Calculated properties

compound & symmetry & theory & net magnetic moment μ [Bohr magnetons per atom] \\
\hline
manganese boride (Mn3B2) & P4/mbm, #127 & AM05 & 0.72 \\